Simulation summary

Compound, Symmetry, Case, Theory, Remark, Result
InAl7N8, Cm, "B on In's site, an ordered alloy", r2SCAN with HSE06 band edges + a polaron self-interaction correction, the host's gap may be too narrow, transition level above valence band (+1/0) 0.87 eV; transition level below conduction band (+1/0) 3.66 eV
H diffusion along the coincidence interface of Cu(111) with Ta-terminated trigonal Ta2N(0001), -, "matched at 13:9 surface cells, rotated by 13.9°, Ta2N strained by -1.2% and -1.2%", DFT (r2SCAN), this method missed its lab check; an idealized interface, segregation energy from its most stable site in bulk Cu (negative if bound) -0.50 eV